{"formula": "tetragonal LaCuBN", "sg": "P4/nmm", "xc": "r²SCAN", "DOS within ~0.2 eV of E_F [states/eV per atom]": 0.413, "VRH shear modulus G [GPa]": 67.35, "E_Hill [GPa]": 173.6, "elastic modulus C11 [GPa]": 198.2, "elastic modulus C12 [GPa]": 121.3, "elastic modulus C13 [GPa]": 92.39}
{"formula": "Hf4AsGaN2", "sg": "P-6m2", "xc": "GGA-PBEsol", "DOS within ~0.2 eV of E_F [states/eV per atom]": 0.323, "VRH shear modulus G [GPa]": 108.0, "E_Hill [GPa]": 269.1, "elastic modulus C11 [GPa]": 291.3, "elastic modulus C12 [GPa]": 103.0, "elastic modulus C13 [GPa]": 125.0}